Simulation summary

alpha-quartz SiO2, Zr substituting for Si next to Na at an interstitial site, charge 0, spin 1/2, about C1 symmetry, nucleus: Na with 6 O at 2.14 to 2.47 Å, part of the defect, 3.16 Å from the atom with the most spin; r2SCAN on HSE06 geometries (remark: this charge is never the stable one; the sign means little, as η is near 1); ²³Na NQCC 5.30 MHz